* RuCoPd$_{2}$Si$_{8}$ (space group No. 10), point defect Co$_\text{Pd}^{0}$ (site 1 of 2), 24-atom host supercell: DFT-LDA electronic DOS in a window of about ±0.4 eV centered on the Fermi energy 0.326 states/eV per atom
* L10 PdAu: r2SCAN meta-GGA (remark: doubtful) electronic DOS in a window of about ±0.4 eV centered on the Fermi energy 0.623 states/eV per atom
* SnSi$_{7}$C$_{4}$Ge$_{4}$ (space group No. 156): AM05 electronic DOS in a window of about ±0.4 eV centered on the Fermi energy 0.140 states/eV per atom
* Hf$_{2}$SSe$_{2}$Te (space group No. 156): vdW-DF-cx (remark: doubtful) electronic DOS in a window of about ±0.4 eV centered on the Fermi energy 0.140 states/eV per atom
* L11 NiCu, point defect Li$_\text{Ni}$, 25% Li-doped: PW91 (remark: doubtful) electronic DOS in a window of about ±0.4 eV centered on the Fermi energy 0.723 states/eV per atom
* GaAl (space group Pm), neutral Ga vacancy (next to 9 Al and 3 Ga), 32-atom cell: DFT (PBEsol) electronic DOS in a window of about ±0.4 eV centered on the Fermi energy 0.375 states/eV per atom
* AuPTeI (space group No. 26): optB88-vdW electronic DOS in a window of about ±0.4 eV centered on the Fermi energy 0.499 states/eV per atom
* Ni$_{2}$AsBi (space group No. 187), point defect In$_\text{Bi}$, 1 in every 8 substituted: DFT (PBEsol) electronic DOS in a window of about ±0.4 eV centered on the Fermi energy 0.587 states/eV per atom
* orthorhombic SrCuO$_{2}$, point defect K$_\text{Sr}$, 1 in every 8 substituted: DFT (PBEsol) electronic DOS in a window of about ±0.4 eV centered on the Fermi energy 0.165 states/eV per atom
* GaBi (space group No. 129): DFT-LDA electronic DOS in a window of about ±0.4 eV centered on the Fermi energy 0.364 states/eV per atom
* Ta2O2F3 (space group C2/c), Nb substituting for Ta, 1 in 8: r2SCAN meta-GGA (remark: doubtful) electronic DOS in a window of about ±0.4 eV centered on the Fermi energy 0.354 states/eV per atom
* Si2CGe (space group Pmm2), In substituting for Si (next to 2 C), 1 in 16: DFT (PBE) electronic DOS in a window of about ±0.4 eV centered on the Fermi energy 0.159 states/eV per atom
* CaPd$_{2}$Ge$_{2}$ (space group No. 139), point defect Sn$_\text{Ge}$, 1 in every 10 substituted: r2SCAN meta-GGA electronic DOS in a window of about ±0.4 eV centered on the Fermi energy 0.463 states/eV per atom
* WTaSe2Te2 (space group P3m1), Sb substituting for Se (next to 3 W), 1 in 8: optB88-vdW (remark: doubtful) electronic DOS in a window of about ±0.4 eV centered on the Fermi energy 0.501 states/eV per atom
* TaNbC2 (space group Pmm2): DFT (PBEsol) electronic DOS in a window of about ±0.4 eV centered on the Fermi energy 0.739 states/eV per atom
* TiNb$_{2}$MoN$_{4}$ (space group No. 187), point defect Sb$_\text{Mo}$, 1 in every 4 substituted: r2SCAN meta-GGA electronic DOS in a window of about ±0.4 eV centered on the Fermi energy 0.473 states/eV per atom